First-principles data

Formula & Theory & Interface energy [J/m²] \\
\hline
film of cobalt aluminide on β-Ga2O3(-201) & DFT-r2SCAN & 0.92 \\
film of purple plague on indium phosphide (110) & DFT-r2SCAN & 0.46 \\
film of palladium monosilicide on β-Ga2O3(001) & DFT-r2SCAN & 0.77 \\
YSi on Si(111), with segregated Er & DFT-r2SCAN & 0.24 \\